Relaxed structures from a DFT study of these cases:
- an N vacancy with added O near the interface of SiO2 on Si3N4 (model 2)
- an N vacancy near the interface of SiO2 on Si3N4 (model 2)

They can include metastable forms and reference structures, such as a clean host or a free molecule. Learned potentials proposed many of the starting structures, and made any amorphous part.

A periodic cell (H17N80O72Si94, charge +2, net moment 1 μB), relaxed in r2SCAN:
263
Lattice="11.3 0 0 0 11.3 0 -0.2279 0.9257 25.4412" pbc="T T T"
Si 1.522 0.638 0.118
O 9.881 2.138 0.099
O 3.113 3.379 0.108
O 10.475 9.235 0.101
H 6.334 5.012 0.258
N 7.227 5.176 0.709
H 2.429 9.128 0.676
O 10.705 6.551 0.833
H 7.565 9.025 0.85
Si 8.708 1.28 0.85
N 2.114 5.817 0.882
O 2.906 0.914 0.975
N 0.328 0.127 1.21
H 2.648 6.628 1.174
N 6.948 8.306 1.192
N 7.34 2.341 1.323
Si 0.226 9.672 1.263
Si 3.097 2.46 1.442
N 1.828 9.066 1.492
N 9.581 4.227 1.557
Si 7.299 6.636 1.584
Si 7.87 3.951 1.746
H 5.652 0.426 1.865
N 1.578 2.993 2.204
Si 1.73 4.806 2.203
Si 10.183 5.743 2.157
Si 6.005 1.772 2.351
N 9.199 0.806 2.466
N 4.489 2.724 2.465
N 5.891 6.66 2.529
Si 5.868 8.345 2.526
Si 10.79 0.163 2.711
N 8.71 6.527 2.691
N 10.798 9.739 2.814
N 4.306 8.881 2.929
H 5.31 5.985 2.985
Si 2.663 9.273 2.996
N 0.357 5.514 3.056
H 10.053 9.133 3.125
H 2.765 0.33 3.253
N 7.449 4.26 3.448
N 2.764 4.873 3.58
Si 1.121 2.419 3.84
N 2.812 10.812 3.84
Si 8.434 1.201 3.948
N 6.776 1.72 3.938
Si 3.798 3.507 3.91
N 0.289 0.913 4.048
Si 8.1 5.703 4.085
N 6.463 8.917 4.108
N 1.944 8.247 4.186
H 0.961 8.498 4.278
Si 1.237 5.061 4.486
N 2.669 2.386 4.577
Si 4.805 8.784 4.598
Si 6.692 3.321 4.679
N 0.356 3.597 4.924
N 9.177 2.435 4.978
N 5.036 3.733 5.071
N 9.532 5.499 5.097
N 7.005 6.401 5.238
N 4.241 7.204 5.199
N 8.844 11.258 5.17
Si 7.303 8.117 5.338
Si 10.006 3.887 5.44
Si 2.582 7.4 5.506
N 8.987 8.244 5.509
Si 3.372 11.098 5.459
Si 0.468 11.504 5.662
N 1.759 5.885 5.826
N 4.288 9.762 5.887
Si 9.456 9.838 5.935
N 11.204 9.883 5.924
N 4.31 1.072 6.209
Si 9.208 1.277 6.236
Si 2.879 1.988 6.206
N 7.374 3.769 6.221
Si 5.517 6.7 6.156
N 1.986 0.473 6.322
Si 9.572 6.789 6.321
N 6.268 8.203 6.739
N 10.816 1.168 6.781
Si 4.843 3.842 6.825
N 11.004 7.216 7.147
N 2.069 8.013 7.079
N 3.156 3.417 7.186
Si 0.534 8.807 7.151
N 10.223 3.918 7.264
Si 7.216 5.172 7.266
N 5.458 5.433 7.293
Si 1.252 6.45 7.33
Si 5.361 9.557 7.256
Si 11.204 2.6 7.494
N 8.839 10.029 7.537
N 8.247 1.437 7.626
N 8.587 6.175 7.591
N 6.177 11.041 7.594
Si 5.052 1.049 7.734
Si 7.31 2.837 7.698
N 5.638 2.638 7.823
H 9.046 9.264 8.17
Si 7.765 11.171 8.165
Si 9.267 4.849 8.502
H 11.094 10.48 8.533
Si 2.355 3.788 8.643
N 0.191 9.555 8.636
N 1.04 2.626 8.664
N 7.736 4.132 8.686
N 1.793 5.462 8.687
N 4.652 9.331 8.764
H 4.158 8.45 8.954
N 4.258 0.779 9.285
H 7.878 11.04 9.625
N 10.03 5.226 9.98
Si 4.538 10.511 9.962
N 3.186 3.398 10.132
Si 2.212 6.389 10.081
N 3.709 7.237 10.076
Si 0.606 2.002 10.243
Si 0.073 8.853 10.181
H 4.588 6.787 10.294
N 10.334 1.323 10.439
N 1.385 7.839 10.437
Si 3.54 1.749 10.497
N 9.785 8.18 10.588
H 7.131 8.654 10.669
N 1.925 1.1 10.787
Si 9.689 6.549 11.008
N 3.135 10.053 10.964
N 0.651 3.456 11.138
Si 2.938 8.379 11.131
N 5.793 10.743 11.181
N 0.262 10.172 11.253
Si 10.703 4.5 11.446
N 7.865 1.649 11.468
Si 2.227 3.927 11.503
Si 8.341 8.632 11.481
Si 10.265 11.184 11.464
H 7.215 2.417 11.598
N 2.264 5.574 11.596
Si 1.788 10.931 11.615
O 8.132 6.562 11.687
Si 9.482 2.027 11.868
N 8.707 10.376 11.927
Si 7.252 11.424 11.867
N 4.344 1.615 12.071
N 10.815 6.026 12.202
N 9.615 3.6 12.38
O 4.729 5.42 12.391
Si 5.02 11.395 12.579
N 3.254 7.841 12.71
Si 3.308 6.155 12.833
N 10.286 0.879 12.885
O 2.614 3.365 12.957
O 7.161 4.063 13.054
N 8.225 8.361 13.249
N 1.572 11.127 13.346
Si 7.886 6.702 13.413
H 3.555 8.47 13.438
N 6.484 11.594 13.42
Si 3.905 2.563 13.478
Si 5.787 4.824 13.456
O 4.057 10.502 13.499
Si 8.668 4.068 13.718
Si 8.93 9.784 13.8
Si 10.632 6.375 13.897
O 6.431 6.256 14.002
Si -0.015 11.353 13.979
O 10.514 9.883 14.077
O 4.971 3.594 14.161
N 9.031 5.69 14.175
O 3.016 5.726 14.365
Si 2.916 11.278 14.373
O 3.48 1.492 14.602
O 8.85 2.961 14.87
O 0.452 5.739 14.868
O 8.194 10.517 15.015
Si 6.78 11.353 15.077
O 0.17 0.743 15.395
Si 1.921 5.58 15.557
O 5.62 10.48 15.782
O 2.9 10.572 15.806
O 7.013 1.41 15.929
O 1.922 4.089 16.172
Si 8.299 2.337 16.284
Si 4.269 10.201 16.638
O 2.256 6.712 16.656
Si 10.964 0.89 16.931
O 9.395 1.323 16.928
O 4.112 8.636 16.949
O 7.874 3.609 17.183
O 2.981 1.992 17.315
Si 1.78 3.059 17.415
O 9.04 6.033 17.435
O 0.406 2.21 17.473
O 10.705 8.14 17.549
O 0.061 10.779 17.642
Si 3.002 7.713 17.701
Si 7.925 4.993 18.043
O 4.323 11.101 17.963
O 6.43 5.65 18.115
Si 10.159 6.811 18.331
O 1.838 8.721 18.323
Si 0.281 9.302 18.316
Si 3.726 1.193 18.501
O 0.154 5.903 18.726
O 3.956 6.82 18.689
O 1.84 3.889 18.789
O 4.913 2.143 19.04
Si 5.273 6.009 19.227
O 8.502 4.671 19.51
O 2.67 0.896 19.702
Si 0.878 4.81 19.702
O 9.456 7.3 19.71
O 10.922 9.444 19.808
O 4.709 4.629 19.861
O 8.785 2.176 20.073
Si 4.95 3.118 20.336
O 10.958 3.905 20.314
O 6.02 6.81 20.43
Si 9.355 3.684 20.459
O 1.923 5.471 20.746
Si 9.907 8.502 20.69
O 6.447 11.794 20.729
Si 7.493 1.721 20.957
O 6.439 2.982 20.981
Si 2.94 1.197 21.277
O 3.745 2.633 21.342
O 8.547 9.163 21.277
O 3.984 11.373 21.827
O 10.788 7.934 21.925
O 8.957 3.998 21.984
Si 5.925 6.527 22.034
O 1.529 1.142 22.077
Si 2.684 6.05 22.076
Si 5.577 11.338 22.064
O 2.133 7.564 22.184
O 4.305 6.25 22.251
O 6.108 9.864 22.323
O 8.181 1.335 22.385
Si 7.515 9.113 22.545
O 1.123 9.935 22.536
O 6.67 5.211 22.574
Si 0.845 8.363 22.693
O 6.87 7.637 22.794
Si 0.797 11.402 23.104
Si 7.942 4.436 23.167
O 2.133 5.053 23.229
O 5.889 0.941 23.403
O 10.487 11.542 23.369
Si 7.347 1.577 23.756
O 8.361 9.832 23.756
O 7.262 3.172 23.938
O 8.895 5.2 24.231
O 0.651 8.025 24.251
Si 9.353 10.956 24.424
O 1.041 2.826 24.554
Si 1.564 4.374 24.564
O 1.517 11.592 24.561
N 0.169 5.271 25.084
N 8.248 12.205 25.089
Si 9.878 4.67 25.422
Si 0.458 6.955 25.41

A periodic cell (H17N80O72Si94, charge +1), relaxed in r2SCAN:
263
Lattice="11.3 0 0 0 11.3 0 -0.2279 0.9257 25.4412" pbc="T T T"
Si 1.515 0.642 0.123
O 9.873 2.141 0.097
O 3.109 3.379 0.105
O 10.472 9.238 0.102
H 6.325 5.011 0.27
N 7.222 5.177 0.711
H 2.424 9.136 0.682
O 10.693 6.551 0.82
Si 8.704 1.283 0.854
N 2.107 5.819 0.871
H 7.564 9.024 0.857
O 2.9 0.919 0.977
N 0.319 0.132 1.213
H 2.64 6.631 1.163
N 6.94 8.306 1.19
N 7.335 2.344 1.324
Si 0.221 9.677 1.268
Si 3.09 2.466 1.445
N 1.822 9.073 1.497
N 9.577 4.23 1.553
Si 7.289 6.637 1.589
Si 7.867 3.953 1.75
H 5.646 0.432 1.867
N 1.572 2.999 2.201
Si 1.724 4.814 2.2
Si 10.177 5.749 2.152
Si 5.998 1.778 2.356
N 9.194 0.811 2.469
N 4.482 2.73 2.466
N 5.864 6.663 2.507
Si 5.858 8.348 2.526
Si 10.785 0.168 2.719
N 8.704 6.527 2.691
N 10.792 9.745 2.816
N 4.299 8.89 2.932
N 0.355 5.536 3.044
H 5.319 5.995 3.014
Si 2.657 9.279 3.004
H 10.063 9.132 3.147
H 2.735 0.339 3.271
N 7.447 4.262 3.449
N 2.757 4.88 3.575
Si 1.111 2.429 3.843
N 2.804 10.817 3.847
N 6.77 1.725 3.94
Si 3.789 3.514 3.914
Si 8.429 1.204 3.954
N 0.284 0.918 4.051
Si 8.105 5.701 4.093
N 6.458 8.923 4.101
N 1.939 8.249 4.189
H 0.961 8.512 4.297
Si 1.223 5.071 4.48
N 2.66 2.394 4.58
Si 4.801 8.788 4.604
Si 6.688 3.326 4.686
N 0.34 3.611 4.893
N 9.17 2.435 4.981
N 5.029 3.74 5.071
N 9.533 5.498 5.103
N 6.997 6.412 5.215
N 4.237 7.205 5.197
N 8.838 11.257 5.17
Si 7.302 8.122 5.33
Si 10.008 3.883 5.452
Si 2.578 7.4 5.51
N 8.985 8.246 5.505
Si 3.366 11.101 5.468
Si 0.461 0.209 5.67
N 1.75 5.886 5.823
N 4.282 9.764 5.891
Si 9.453 9.839 5.942
N 11.201 9.886 5.925
N 4.3 1.077 6.213
Si 9.199 1.276 6.239
Si 2.869 1.994 6.212
N 7.37 3.775 6.224
Si 5.519 6.701 6.15
N 1.979 0.479 6.326
Si 9.566 6.791 6.329
N 6.264 8.207 6.727
N 10.807 1.173 6.782
Si 4.833 3.845 6.829
N 11.001 7.218 7.146
N 2.065 8.013 7.077
N 3.147 3.422 7.188
Si 0.531 8.809 7.16
N 10.212 3.91 7.273
Si 7.21 5.167 7.288
N 5.455 5.437 7.289
Si 1.248 6.449 7.336
Si 5.362 9.561 7.262
N 8.837 10.034 7.54
N 8.242 1.441 7.629
Si 11.157 2.579 7.564
N 8.575 6.176 7.59
N 6.18 11.048 7.575
Si 5.049 1.049 7.74
Si 7.305 2.839 7.703
N 5.634 2.641 7.818
H 9.09 9.301 8.195
Si 7.759 11.172 8.171
Si 9.263 4.863 8.527
N 0.191 9.555 8.64
H 11.13 10.496 8.55
N 1.04 2.619 8.677
Si 2.348 3.788 8.653
N 7.729 4.134 8.69
N 1.794 5.463 8.686
N 4.671 9.335 8.774
H 4.196 8.443 8.979
N 4.272 0.779 9.292
H 7.869 11.043 9.625
N 10.037 5.229 9.979
Si 4.554 10.511 9.981
N 3.189 3.399 10.131
Si 2.214 6.392 10.087
N 3.719 7.235 10.063
Si 0.076 8.855 10.198
Si 0.61 2.004 10.27
H 4.587 6.775 10.31
N 10.335 1.319 10.42
N 1.402 7.85 10.429
Si 3.549 1.752 10.507
N 9.8 8.189 10.584
H 7.158 8.689 10.623
N 1.938 1.102 10.79
Si 9.736 6.559 11.033
N 3.145 10.055 10.966
N 0.655 3.461 11.146
Si 2.953 8.379 11.13
N 5.806 10.741 11.192
N 0.277 10.183 11.252
N 7.864 1.635 11.462
Si 2.228 3.931 11.511
Si 10.711 4.518 11.482
Si 8.331 8.596 11.487
Si 10.267 11.181 11.471
N 2.28 5.576 11.591
Si 1.798 10.933 11.621
H 7.216 2.394 11.653
O 8.15 6.632 11.672
Si 9.479 2.034 11.852
N 8.727 10.365 11.927
Si 7.279 11.402 11.885
N 4.36 1.619 12.076
N 10.823 6.027 12.215
N 9.607 3.597 12.365
O 4.733 5.393 12.373
Si 5.039 11.4 12.588
N 3.305 7.835 12.694
Si 3.327 6.148 12.834
N 10.315 0.909 12.863
O 2.626 3.361 12.957
O 7.168 4.049 13.032
N 8.141 8.389 13.253
N 1.586 11.149 13.347
Si 5.807 4.821 13.439
Si 7.905 6.709 13.439
H 3.559 8.462 13.441
N 6.501 11.588 13.432
Si 3.922 2.571 13.483
O 4.068 10.509 13.504
Si 8.687 4.107 13.711
Si 8.956 9.732 13.835
O 6.421 6.257 13.982
Si 10.703 6.611 13.975
Si -0.005 11.396 13.974
O 10.524 9.948 14.103
O 4.986 3.599 14.165
N 9.036 5.702 14.167
O 3.035 5.73 14.364
Si 2.926 11.29 14.373
O 3.499 1.499 14.608
O 8.843 2.962 14.85
O 0.444 5.569 14.811
O 8.206 10.492 15.037
Si 6.8 11.331 15.085
O 0.206 0.798 15.386
Si 1.886 5.542 15.512
O 5.628 10.468 15.794
O 2.907 10.581 15.807
O 7.025 1.39 15.939
O 2.001 4.067 16.184
Si 8.308 2.337 16.255
O 2.214 6.689 16.626
Si 4.269 10.181 16.629
Si 10.979 0.906 16.915
O 9.411 1.334 16.914
O 4.095 8.612 16.919
O 7.876 3.594 17.181
O 2.983 1.958 17.334
Si 1.8 3.051 17.415
O 9.028 6.03 17.439
O 0.419 2.212 17.495
O 10.689 8.144 17.548
O 0.066 10.783 17.619
Si 2.975 7.684 17.652
Si 7.918 4.981 18.026
O 4.321 11.058 17.977
O 6.419 5.634 18.099
Si 10.153 6.81 18.317
O 1.83 8.708 18.298
Si 0.279 9.303 18.288
Si 3.728 1.153 18.507
O 0.147 5.899 18.721
O 3.935 6.796 18.655
O 1.848 3.88 18.798
O 4.913 2.107 19.051
Si 5.253 5.994 19.196
O 8.482 4.664 19.506
O 2.675 0.864 19.717
Si 0.874 4.805 19.688
O 9.459 7.299 19.707
O 4.702 4.612 19.846
O 10.927 9.452 19.792
O 8.781 2.171 20.076
Si 4.944 3.104 20.327
O 10.95 3.905 20.307
Si 9.347 3.686 20.447
O 5.997 6.799 20.405
O 1.909 5.471 20.745
Si 9.911 8.511 20.669
O 6.448 11.785 20.741
Si 7.49 1.718 20.957
O 6.431 2.973 20.984
Si 2.94 1.189 21.282
O 3.741 2.627 21.342
O 8.552 9.175 21.265
O 10.787 7.949 21.915
O 3.984 11.371 21.851
O 8.952 3.998 21.977
Si 5.919 6.522 22.008
O 1.529 1.145 22.085
Si 2.678 6.047 22.067
Si 5.577 11.337 22.076
O 4.3 6.246 22.242
O 2.131 7.563 22.186
O 6.109 9.864 22.339
O 8.18 1.335 22.387
Si 7.521 9.111 22.531
O 1.13 9.938 22.542
O 6.663 5.209 22.563
Si 0.842 8.366 22.686
O 6.876 7.632 22.759
Si 0.797 11.403 23.108
Si 7.937 4.438 23.157
O 2.131 5.052 23.227
O 5.89 0.942 23.413
O 10.486 11.54 23.37
Si 7.348 1.58 23.758
O 8.366 9.826 23.75
O 7.259 3.176 23.935
O 8.888 5.203 24.224
O 0.64 8.026 24.244
Si 9.35 10.954 24.423
O 1.035 2.828 24.555
Si 1.56 4.375 24.562
O 1.512 11.595 24.568
N 0.161 5.271 25.075
N 8.247 12.206 25.09
Si 9.87 4.673 25.418
Si 0.449 6.955 25.403

A periodic cell (H17N80O72Si94, charge +3), relaxed in HSE06:
263
Lattice="11.3 0 0 0 11.3 0 -0.2279 0.9257 25.4412" pbc="T T T"
Si 10.111 3.725 -0.002
Si 1.535 0.624 0.13
O 9.887 2.123 0.113
Si 0.708 5.999 0.05
O 10.488 9.225 0.104
O 3.101 3.376 0.169
H 6.356 5.003 0.207
N 7.213 5.167 0.718
H 7.435 9.003 0.747
H 2.447 9.113 0.678
Si 8.714 1.266 0.857
O 2.918 0.897 0.989
N 2.107 5.782 1.007
O 10.762 6.527 0.951
N 0.343 0.106 1.216
N 6.921 8.271 1.21
N 7.343 2.323 1.329
H 2.607 6.602 1.329
Si 0.244 9.655 1.263
Si 3.102 2.43 1.479
N 1.848 9.047 1.493
N 9.568 4.203 1.564
Si 7.338 6.623 1.578
Si 7.862 3.933 1.746
H 5.652 0.41 1.865
Si 10.185 5.678 2.222
N 1.579 2.937 2.266
Si 1.712 4.73 2.289
Si 6.016 1.751 2.357
N 9.209 0.783 2.468
N 4.494 2.696 2.492
Si 5.901 8.295 2.581
Si 10.799 0.137 2.711
N 8.726 6.511 2.687
N 6.056 6.606 2.71
H 5.32 5.935 2.815
N 10.812 9.717 2.811
N 4.316 8.781 2.94
Si 2.685 9.236 2.997
H 10.064 9.111 3.108
H 2.905 0.275 3.207
N 0.315 5.325 3.175
N 7.45 4.236 3.444
N 2.746 4.801 3.666
N 2.874 10.779 3.822
Si 8.444 1.173 3.949
N 6.788 1.69 3.937
Si 1.157 2.343 3.894
Si 3.82 3.458 3.945
N 0.307 0.869 4.052
Si 8.013 5.728 4.052
N 1.943 8.237 4.195
N 6.457 8.892 4.155
H 0.971 8.522 4.294
N 2.698 2.332 4.613
Si 1.24 4.966 4.598
Si 4.794 8.742 4.621
Si 6.722 3.286 4.671
N 9.182 2.414 4.957
N 5.073 3.692 5.083
N 9.489 5.518 5.058
N 0.382 3.488 5.22
N 4.225 7.177 5.232
N 8.866 11.251 5.172
N 7.005 6.369 5.324
Si 7.292 8.099 5.392
Si 9.83 3.917 5.497
Si 2.568 7.389 5.519
N 8.974 8.239 5.515
Si 3.39 11.07 5.451
Si 0.469 11.485 5.681
N 1.757 5.879 5.865
N 4.288 9.733 5.902
Si 9.457 9.83 5.928
N 11.201 9.866 5.923
N 4.337 1.032 6.214
Si 9.261 1.267 6.24
Si 2.915 1.943 6.242
N 7.448 3.765 6.196
Si 5.492 6.684 6.193
N 2.007 0.433 6.319
Si 9.566 6.782 6.306
N 10.863 1.193 6.759
Si 4.873 3.817 6.823
N 6.252 8.178 6.78
Si 0.096 2.759 7.101
N 10.996 7.213 7.141
N 2.055 8.016 7.087
Si 0.519 8.798 7.144
N 3.2 3.405 7.175
N 10.198 3.939 7.245
Si 7.229 5.189 7.219
N 5.468 5.398 7.303
Si 1.242 6.463 7.35
Si 5.355 9.543 7.27
N 8.847 10.017 7.531
N 8.264 1.422 7.607
N 8.597 6.175 7.589
N 6.191 11.012 7.62
Si 5.091 1.033 7.725
Si 7.352 2.833 7.681
N 5.685 2.617 7.796
H 9.041 9.243 8.152
Si 7.787 11.167 8.154
N 1.042 2.683 8.497
Si 9.267 4.828 8.462
H 11.075 10.469 8.52
Si 2.367 3.8 8.604
N 0.171 9.545 8.63
N 7.737 4.135 8.669
N 1.813 5.477 8.689
N 4.638 9.325 8.773
H 4.13 8.459 8.961
N 4.273 0.782 9.264
H 7.908 11.041 9.621
Si 4.542 10.52 9.946
N 10.011 5.241 9.959
Si 0.588 2.016 10.058
N 3.184 3.398 10.098
Si 2.224 6.397 10.077
N 3.71 7.251 10.117
Si 0.077 8.851 10.168
H 4.598 6.816 10.322
N 10.34 1.322 10.411
Si 3.518 1.743 10.447
N 1.382 7.839 10.438
N 9.782 8.168 10.598
N 1.891 1.108 10.677
H 7.129 8.614 10.736
N 0.638 3.453 11.021
Si 9.636 6.54 10.979
N 3.137 10.074 10.963
Si 2.918 8.4 11.141
N 0.261 10.17 11.24
N 5.803 10.754 11.163
Si 2.209 3.91 11.447
Si 10.698 4.482 11.353
Si 10.281 11.198 11.437
N 7.892 1.659 11.472
H 7.247 2.438 11.46
Si 8.376 8.687 11.483
N 2.24 5.56 11.585
Si 1.78 10.968 11.566
O 8.13 6.467 11.706
Si 9.517 2.025 11.834
N 8.71 10.391 11.937
Si 7.245 11.448 11.859
N 4.301 1.598 12.035
N 10.826 6.018 12.177
N 9.643 3.607 12.368
O 4.712 5.492 12.407
Si 5.005 11.394 12.551
N 3.172 7.854 12.73
Si 3.261 6.171 12.824
N 10.289 0.879 12.865
O 2.575 3.348 12.909
O 7.132 4.071 13.001
N 8.346 8.317 13.237
N 1.576 11.168 13.304
Si 3.875 2.557 13.429
Si 5.764 4.84 13.431
Si 7.898 6.688 13.38
N 6.466 11.61 13.401
H 3.495 8.475 13.455
O 4.057 10.498 13.479
Si 8.609 3.999 13.67
Si 10.62 5.964 13.816
Si 8.949 9.801 13.782
O 6.468 6.24 14.003
Si -0.003 11.361 13.958
O 4.942 3.602 14.096
O 10.53 9.881 14.058
N 9.027 5.632 14.182
O 2.947 5.714 14.35
Si 2.918 11.285 14.34
O 3.478 1.5 14.571
O 8.81 2.937 14.839
O 0.431 6.024 14.897
O 8.172 10.506 14.976
Si 6.765 11.357 15.058
O 0.154 0.723 15.387
Si 1.923 5.658 15.594
O 5.61 10.484 15.759
O 2.895 10.576 15.768
O 7.007 1.404 15.919
O 1.753 4.17 16.165
Si 8.282 2.334 16.285
Si 4.258 10.243 16.624
O 2.297 6.765 16.672
Si 10.954 0.882 16.927
O 9.389 1.329 16.908
O 4.113 8.694 16.995
O 7.884 3.633 17.151
O 2.974 2.104 17.3
Si 1.726 3.109 17.416
O 0.393 2.207 17.453
O 9.037 6.054 17.453
O 10.699 8.151 17.58
O 0.043 10.783 17.655
Si 3.021 7.763 17.75
O 4.304 11.193 17.904
Si 7.925 5.001 18.048
O 6.431 5.654 18.134
Si 0.269 9.313 18.349
Si 10.142 6.832 18.372
O 1.83 8.739 18.35
Si 3.713 1.271 18.476
O 3.973 6.849 18.708
O 1.793 3.931 18.782
O 0.136 5.932 18.775
O 4.912 2.187 19.027
Si 5.28 6.02 19.254
O 8.515 4.662 19.498
O 2.669 0.94 19.677
Si 0.856 4.83 19.742
O 9.441 7.321 19.743
O 10.919 9.449 19.839
O 4.702 4.644 19.875
O 8.778 2.182 20.084
Si 4.947 3.132 20.345
O 10.947 3.91 20.339
Si 9.347 3.684 20.472
O 6.022 6.808 20.461
Si 9.907 8.511 20.731
O 6.446 11.807 20.729
O 1.914 5.454 20.79
Si 7.487 1.73 20.968
O 6.433 2.99 20.987
Si 2.941 1.195 21.261
O 3.743 2.632 21.339
O 8.55 9.169 21.311
O 3.991 11.375 21.799
O 8.934 4.011 21.986
O 10.785 7.937 21.962
O 1.534 1.104 22.065
Si 2.682 6.036 22.116
Si 5.918 6.532 22.065
Si 5.579 11.346 22.061
O 2.12 7.541 22.227
O 4.301 6.248 22.275
O 6.113 9.878 22.328
O 8.178 1.34 22.391
O 6.668 5.225 22.619
Si 7.509 9.119 22.567
O 1.125 9.904 22.599
O 6.851 7.652 22.82
Si 0.839 8.337 22.752
Si 0.805 11.386 23.117
Si 7.94 4.435 23.186
O 2.148 5.041 23.277
O 5.889 0.946 23.401
O 10.495 11.531 23.38
Si 7.347 1.574 23.762
O 8.353 9.831 23.783
O 7.266 3.168 23.953
O 8.911 5.184 24.243
O 0.658 7.969 24.308
Si 9.36 10.951 24.435
O 1.056 2.818 24.579
Si 1.571 4.362 24.605
O 1.531 11.591 24.566
N 0.181 5.251 25.142
N 8.249 12.198 25.092
